Simulation summary

LAK on r2SCAN geometries predicts that a metal with a share of the trapped electrons at interstitial H (charge -1; with two electrons trapped on metals) in amorphous oxide with a metal composition of In:Ga:Zn = 1:4:1 (remark: such values missed their lab check, which had only other elements; a learned potential made the glass; some sites may ionize in a larger cell; some sites aren't minima in HSE06; most sites include a lasting rearrangement of the glass; most sites are probably less stable than at charge +1) has a mean magnitude of the ¹¹⁵In quadrupolar coupling constant C_Q over the 8 sites coordinated by 5 O of 258 MHz.

HSE06 on r2SCAN geometries gives a metal with a share of the trapped electrons at interstitial H (charge -1; with two electrons trapped on metals) in amorphous oxide with a metal composition of In:Ga:Zn = 2:1:2 (remark: such values missed their lab check, which had only other elements; a learned potential made the glass; most sites may ionize in a larger cell; some sites aren't minima in HSE06; most sites include a lasting rearrangement of the glass; most sites are probably less stable than at charge +1) a mean absolute ¹¹⁵In NQCC (C_Q) for 34 sites occupied by In of 289 MHz, a lower end of the range of ¹¹⁵In C_Q magnitudes at 34 indium sites of 111 MHz, a max abs(C_Q) for ¹¹⁵In over 34 sites where that atom is In of 452 MHz, a ¹¹⁵In C_Q magnitude std. dev. (1σ, 34 In sites) of 85 MHz, a mean magnitude of the ¹¹⁵In quadrupolar coupling constant C_Q over the 8 sites coordinated by 3 O of 360 MHz and a mean magnitude of the ¹¹⁵In quadrupolar coupling constant C_Q over the 16 sites coordinated by 4 O of 265 MHz.

LAK on r2SCAN geometries gives the metal atom (of those within 4 Å) whose 1s level changes most at interstitial H (charge +1) in amorphous oxide with a metal composition of In:Ga:Zn = 1:1:4 (remark: such values missed their lab check, which had only other elements; a learned potential made the glass; most sites include a lasting rearrangement of the glass) a mean absolute ¹¹⁵In NQCC (C_Q) for 5 sites occupied by In of 271 MHz, a lower end of the range of ¹¹⁵In C_Q magnitudes at 5 indium sites of 216 MHz, a max abs(C_Q) for ¹¹⁵In over 5 sites where that atom is In of 358 MHz and a ¹¹⁵In C_Q magnitude std. dev. (1σ, 5 In sites) of 56 MHz.

HSE06 on r2SCAN geometries predicts that a metal with a share of the trapped electrons at an O vacancy (charge 0) in non-crystalline In₂O₃ (remark: such values missed their lab check, which had only other elements; a learned potential made the glass; most sites may ionize in a larger cell; some sites aren't minima in HSE06; some sites include a lasting rearrangement of the glass) has a mean magnitude of the ¹¹⁵In quadrupolar coupling constant C_Q over the 11 sites coordinated by 5 O of 178 MHz.

DFT-r2SCAN gives the metal atom (of those within 4 Å) whose 1s level changes most at interstitial H (charge +1) in amorphous oxide with a metal composition of In:Ga:Zn = 1:1:2 (remark: such values missed their lab check, which had only other elements; a learned potential made the glass; some sites include a lasting rearrangement of the glass) a mean absolute ¹¹⁵In NQCC (C_Q) for 6 sites occupied by In of 189 MHz, a lower end of the range of ¹¹⁵In C_Q magnitudes at 6 indium sites of 100 MHz, a max abs(C_Q) for ¹¹⁵In over 6 sites where that atom is In of 337 MHz and a ¹¹⁵In C_Q magnitude std. dev. (1σ, 6 In sites) of 90 MHz.

DFT-r2SCAN gives the metal atom (of those within 4 Å) whose 1s level changes most at an O vacancy (charge +2) in amorphous oxide with a metal composition of In:Ga:Zn = 2:1:3 (remark: such values missed their lab check, which had only other elements; a learned potential made the glass; some sites include a lasting rearrangement of the glass) a mean absolute ¹¹⁵In NQCC (C_Q) for 13 sites occupied by In of 312 MHz, a lower end of the range of ¹¹⁵In C_Q magnitudes at 13 indium sites of 120 MHz, a max abs(C_Q) for ¹¹⁵In over 13 sites where that atom is In of 638 MHz, a ¹¹⁵In C_Q magnitude std. dev. (1σ, 13 In sites) of 138 MHz, a mean magnitude of the ¹¹⁵In quadrupolar coupling constant C_Q over the 3 sites coordinated by 4 O of 336 MHz and a mean magnitude of the ¹¹⁵In quadrupolar coupling constant C_Q over the 8 sites coordinated by 5 O of 286 MHz.

DFT-r2SCAN predicts that a metal with a share of the trapped electrons at an O vacancy (charge 0) in amorphous oxide with a metal composition of In:Ga:Zn = 1:2:1 (remark: such values missed their lab check, which had only other elements; a learned potential made the glass; some sites include a lasting rearrangement of the glass) has a mean absolute ¹¹⁵In NQCC (C_Q) for 17 sites occupied by In of 285 MHz, a lower end of the range of ¹¹⁵In C_Q magnitudes at 17 indium sites of 88 MHz, a max abs(C_Q) for ¹¹⁵In over 17 sites where that atom is In of 396 MHz, a ¹¹⁵In C_Q magnitude std. dev. (1σ, 17 In sites) of 85 MHz, a mean magnitude of the ¹¹⁵In quadrupolar coupling constant C_Q over the 3 sites coordinated by 3 O of 369 MHz and a mean magnitude of the ¹¹⁵In quadrupolar coupling constant C_Q over the 10 sites coordinated by 4 O of 303 MHz.

HSE06 on r2SCAN geometries predicts that a metal with a share of the trapped electrons at interstitial H (charge -1; with two electrons trapped on metals) in amorphous oxide with a metal composition of In:Ga:Zn = 2:3:1 (remark: such values missed their lab check, which had only other elements; a learned potential made the glass; some sites may ionize in a larger cell; some sites aren't minima in HSE06; some sites include a lasting rearrangement of the glass; most sites are probably less stable than at charge +1) has a mean absolute ¹¹⁵In NQCC (C_Q) for 33 sites occupied by In of 294 MHz, a lower end of the range of ¹¹⁵In C_Q magnitudes at 33 indium sites of 136 MHz, a max abs(C_Q) for ¹¹⁵In over 33 sites where that atom is In of 532 MHz, a ¹¹⁵In C_Q magnitude std. dev. (1σ, 33 In sites) of 90 MHz, a mean magnitude of the ¹¹⁵In quadrupolar coupling constant C_Q over the 7 sites coordinated by 3 O of 302 MHz and a mean magnitude of the ¹¹⁵In quadrupolar coupling constant C_Q over the 22 sites coordinated by 4 O of 296 MHz.

DFT-r2SCAN predicts that the metal atom (of those within 4 Å) whose 1s level changes most at an O vacancy (charge +2) in amorphous In-Ga-Zn oxide (In:Ga:Zn = 3:2:1) (remark: such values missed their lab check, which had only other elements; a learned potential made the glass; some sites aren't minima in HSE06; some sites include a lasting rearrangement of the glass) has a mean absolute ¹¹⁵In NQCC (C_Q) for 18 sites occupied by In of 260 MHz, a lower end of the range of ¹¹⁵In C_Q magnitudes at 18 indium sites of 183 MHz, a max abs(C_Q) for ¹¹⁵In over 18 sites where that atom is In of 341 MHz and a ¹¹⁵In C_Q magnitude std. dev. (1σ, 18 In sites) of 48 MHz.

LAK on r2SCAN geometries predicts that a metal with a share of the trapped electrons at interstitial H (charge -1; with two electrons trapped on metals) in In-Zn-O in the amorphous phase (In:Zn at. ratio 1:1) (remark: such values missed their lab check, which had only other elements; a learned potential made the glass; most sites may ionize in a larger cell; some sites aren't minima in HSE06; most sites include a lasting rearrangement of the glass; most sites are probably less stable than at charge +1) has a mean magnitude of the ¹¹⁵In quadrupolar coupling constant C_Q over the 7 sites coordinated by 5 O of 243 MHz.